Simulation summary

Ge5STe4 (Cm) by PBE => theoretical band-gap energy 0.57 eV
AuAlSe2 (R3m) by PBEsol => theoretical band-gap energy 0.00 eV